DFT results

1. diamond (carbon), magnesium-germanium pair (Mg_{C}–Ge_{C}), q = +1, S = 1/2, approximate Cs symmetry: r²SCAN on HSE06 geometries net unpaired spin on all carbon atoms combined 0.98 electrons, net unpaired spin on all germanium atoms combined -0.01 electrons, net unpaired spin on all magnesium atoms combined 0.03 electrons
2. 4H-silicon carbide, osmium atom occupying a silicon lattice site (Os_{Si}), 4H, Q = +2, total spin 1, on Si_k, approximately C_3v site symmetry: r²SCAN on HSE06 geometries net unpaired spin on all carbon atoms combined 0.53 electrons, net unpaired spin on all osmium atoms combined 1.10 electrons, net unpaired spin on all silicon atoms combined 0.38 electrons
3. germanium, carbon interstitial (C_{i}), expt. lattice, defect charge +1, total spin 1/2, symmetry ≈ C2v: HSE06 net unpaired spin on all carbon atoms combined 0.67 electrons, net unpaired spin on all germanium atoms combined 0.33 electrons
4. monoclinic zirconia in #14, germanium-carbon pair (Ge_{Zr}–C_{O}), charge state +1, total spin 1/2, O site with CN = 4 (avg. O–Zr 2.21 Å), point group ≈ C1: r²SCAN on HSE06 geometries (remark: this charge is never the stable one) net unpaired spin on all carbon atoms combined 0.72 electrons, net unpaired spin on all germanium atoms combined 0.01 electrons, net unpaired spin on all oxygen atoms combined 0.22 electrons, net unpaired spin on all zirconium atoms combined 0.05 electrons